Calculated properties

crystal  space group  case  functional  remark  result
hexagonal Zr4AlC2Sb  P-6m2  -  PET-MAD-S 1.6 (machine-learned potential)  -  lowest optical phonon frequency at Γ (imaginary shown as negative) 72.50 cm⁻¹
SnGe6Se3Te4  Cm  neutral Ge-on-Se antisite (site 1 of 3), 56-atom cell, from the pure elements  LDA  doubtful: it includes the strain energy of another functional's geometry  defect formation energy 1.69 eV